DFT results

* amorphous indium gallium zinc oxide with an atomic ratio of In:Ga:Zn = 2:3:1, O atom (bonded to 3 In; 2.73 Å from the defect) at interstitial H (charge -1; as H on metal; nearest metals Ga at 1.5 Å, Ga at 2.5 Å, Ga at 2.7 Å, In at 2.9 Å and In at 3.2 Å): HSE06 on r2SCAN geometries (remark: such values missed their lab check; a learned potential made the glass; usually not the lowest form at this charge) nuclear quadrupole coupling constant C_Q of ¹⁷O 6.35 MHz
* interstitial O near the interface of orthorhombic Hf0.5Zr0.5O2(100) on amorphous SiO2, 0.4 Å into the orthorhombic Hf0.5Zr0.5O2 from interface 1, bonded to 1 Hf + 2 O at charge +2, bonded to 1 Hf + 1 Si + 1 Zr at charge -2: r2SCAN (remark: one site in one model; the defect moves or rebonds away from this site; its depth differs with its charge; the same calculation in HSE06 missed its lab check) E(+1/0) − Ev, orthorhombic Hf0.5Zr0.5O2 0.45 eV